crystal  symmetry  method  B/G  vl [km/s]  shear-wave speed cs [km/s]  Debye-averaged speed of sound [km/s]  Debye temperature [K]  theoretical minimum κL [W m⁻¹ K⁻¹]
Li₂Ba₂CeO₅  C2/m, monoclinic  r²SCAN  1.86  4.97  2.78  3.09  373  0.96
Ga₃AlSe₄  P6₃mc, hexagonal  r2SCAN+rVV10  1.64  3.52  2.04  2.27  232  0.50
BiMn₂InO₆  R3, rhombohedral  r2SCAN+U  2.26  5.56  2.93  3.28  428  1.2
LiMgN  Pnma, orthorhombic  r²SCAN  1.20  9.50  5.97  6.57  899  2.5